## Ti8C5 (No. 166), Zn_Ti (3-fold site), 1 in 16
PBEsol results
DOS within ~0.4 eV of E_F: 0.519 states/eV per atom

## Ag4InBi (No. 216), Cd_In, 1 in 4
HSE06 results
calculated energy of the lowest unoccupied state relative to the highest occupied state: 0.000 eV

## MgYAl4 (P-3m1), (10-10) surface, 4.8 Å film
r²SCAN+rVV10+SOC results
workfunction: 3.60 eV

## Cd4ZnS5 (No. 160)
r2SCAN results
electron effective mass: 0.16 m0

## Ge5Si (P-62m)
PBEsol results
average volume per atom: 22.2 Å^3/atom

## Pb4SnSe4Te (R-3m), (11-20) surface, 8.7 Å film
PBEsol results
E_vac − E_CBM: 3.83 eV

## CuSnBiSe3 (No. 11), (010) slab, 8.1 Å film
HSE06 results
average nearest-neighbor distance ⟨d_NN⟩: 2.570 angstrom
film thickness t from the outermost nuclear positions: 6.686 angstrom
minimum distance between any two atoms: 2.386 angstrom

## RhTeBr (No. 11)
HSE12s results
calculated band gap: 1.04 eV

## CaAg3In (No. 107)
rev-vdW-DF2 results
remark: doubtful: it includes the strain energy of another functional's geometry
E_f: -0.17 eV per atom

## CaNiAl (Pbcm), (010) surface, 7.5 Å film
r2SCAN results
specific surface energy: 1.43 J m⁻²

## FePd2Ni5 (No. 139), neutral V_Pd, 32-atom cell, from the pure elements
r2SCAN results
formation energy E_f: 1.27 eV

## RbScGaF7 (No. 38)
SevenNet-l3i5 (machine-learned potential) results
average volume per atom: 14.0 Å^3/atom